DFT results

We ran PET-MAD-S 1.6 (machine-learned potential) on Zn3Cd2S2Te3 (R3m) and found that its modulus of rigidity (Hill average) is 19.88 GPa, its E_VRH is 52.59 GPa, its C11 is 78.49 GPa, its C12 is 34.10 GPa, its C13 is 32.19 GPa and its C33 is 92.54 GPa.

We ran DFT (r2SCAN) on Al3BP4 (P-4m2) and found that its calculated minimum direct energy gap is 1.252 eV.